First-principles data

- WSSe (P-3m1), atomically thin sheet, number of layers: 1: PBE+D3(BJ) (remark: doubtful) electron affinity χ 3.98 eV
- magnesium silicon nitride (R3m), (11-20) surface, 6.2 Å thick layer: GGA-PBEsol electron affinity χ 3.26 eV
- ordered GaTe0.5Se0.5 (P-3m1), atomically thin sheet, 3-layer slab: r2SCAN+D4 (remark: doubtful) electron affinity χ 4.08 eV
- β-silicon nitride, (0001) surface, 7.3 Å thick layer: PBE+D3 electron affinity χ 3.80 eV; vs measured: Si3N4 (amorphous): electron affinity 2.1 eV
- cubic Ag2O (Pn-3m), (111) surface, 8.3 Å film: r²SCAN electron affinity χ 4.45 eV
- InGa4As5 (I-4), (100) surface, 9.1 Å film: r²SCAN electron affinity χ 4.13 eV
- Al3In2P3As2 (R3m), (11-20) surface, 8.1 Å thick layer: LAK electron affinity χ 3.95 eV
- titanium orthosilicate (Cmmm), (010) surface, 9.6 Å thick layer: GGA-PBE electron affinity χ 6.77 eV
- Sb2Ge3O9, Al substituting for Ge in a sheet, 1 in 6: GGA-PBEsol electron affinity χ 6.08 eV
- rhombohedral Bi2Se3 (R-3m), sheet, 3 layers: PBE+D3(BJ) electron affinity χ 5.11 eV
- AlGa2P3, (010)-oriented film, ~12 Å thick ({110} of the parent cubic lattice): revPBE electron affinity χ 4.18 eV
- ZnMg2O3 (P-3m1), (10-10) surface, 10.4 Å thick layer: GGA-PBEsol electron affinity χ 3.86 eV
- PbCaF4 (P21/m), (010) surface, 7.5 Å thick layer: PBEsol+D3 electron affinity χ 1.83 eV
- Al2PAs (R3m), (11-20) surface, 4.0 Å film: SCAN electron affinity χ 3.70 eV
- rocksalt magnesium oxide, (001) surface, 8.4 Å thick layer: SCAN electron affinity χ 1.33 eV; vs measured: MgO (Fm-3m): electron affinity 1 eV
- ordered InP0.2As0.8 (R3m), (11-20) surface, 8.6 Å thick layer: r²SCAN electron affinity χ 3.96 eV
- BiSb3Te6 (Pm), atomically thin sheet, 2-layer slab: PBE+D3(BJ) electron affinity χ 4.30 eV
- GaInSeTe, atomically thin sheet: GGA-PBEsol (remark: doubtful) electron affinity χ 4.50 eV
- HfGeO4 (I41/a), (001) surface, 10.6 Å film: LDA electron affinity χ 4.32 eV
- BiNbLi2O6 (R-3), (11-20) surface, 10.5 Å thick layer: HSE06@PBE electron affinity χ 6.20 eV
- MgLa2TiO6 (P21/c), (010) surface, 11.3 Å film: LDA electron affinity χ 3.14 eV
- hexagonal zinc sulfide, (11-20) surface, 5.7 Å thick layer: PBE+D4 electron affinity χ 3.33 eV; vs measured: ZnS (cubic, F-43m): electron affinity 3.9 eV (298 K)
- GaInAsSb (P3m1), (11-20) surface, 8.6 Å thick layer: GGA-PBEsol electron affinity χ 3.91 eV
- Bi3SbTe6 (Cm), sheet, 2 layers: LDA electron affinity χ 4.47 eV